formula & case & functional & remark & result \\
\hline
amorphous Al2O3 with 7.2 OH per nm² & Si2H6 adsorbed, 1.11 nm² cell & r²SCAN+rVV10 & includes a surface proton's move; one patch of a glass that a learned potential made; the slab has a lower form & nearest-neighbour distance from the molecule's Si to surface O 2.97 Å \\
OH-terminated amorphous HfO$_{2}$ (6.7 OH nm⁻²) & trimethoxy(phenyl)silane adsorbed, 1.19 nm² supercell & r²SCAN+rVV10 & includes a surface proton's move; one patch of a glass that a learned potential made & nearest-neighbour distance from the molecule's Si to surface O 1.68 Å; nearest-neighbour distance from the molecule's O to surface Hf 2.15 Å; nearest-neighbour distance from the molecule's O to surface H 1.65 Å; largest relative Si–O bond length change (elongation) in the adsorbed molecule 17 %; sum of the Bader net atomic charges over the adsorbed molecule 0.08 e \\